B3LYP-D4/C-PCM with no outer waters gives aqueous [Mn(NO3)(OH)(H2O)4] (octahedral, sextet, ligand bound by 1 O; ligand, in any protonation state: nitrate) a bond length from Mn to the ligand's O of 2.315 Å, a bond length from Mn to hydroxide of 2.004 Å, a shortest bond length from Mn to water of 2.255 Å and a longest bond length from Mn to water of 2.289 Å.